Computed values

Compound, Case, Functional, Remark, Ionisation energy [eV]
SnBi2Se4, 2D sheet, r2SCAN, doubtful, 5.81
antimony telluride, 2D sheet, HSEsol, -, 5.42
Bi2Te3, sheet, HSE06, -, 5.72
MoS2, sheet, PBEsol, -, 5.94
Al4N3Cl3, "2D sheet, lattice fixed to that of Ga4N3Cl3", PBE, doubtful, 6.72
GST124, "2D sheet, uniaxial strain εxx = +2%, x ∥ shortest lattice vector", HSE06@PBE, -, 5.17
gallium selenide, 2D sheet, PBEsol, -, 5.85
ScSbSeTe2, sheet, r2SCAN, doubtful, 6.00